First-principles data

1. the gas-phase protolysis RuCl4 + (CH3)2NNH2 → Ru(CH3N(CH3)NH)Cl3 + HCl: ωB97X-D3(BJ) r(H-N) for the reacting bond of reactant 2 1.01 Å, BO_Mayer(H–N) of the reacting bond in reactant 2 0.99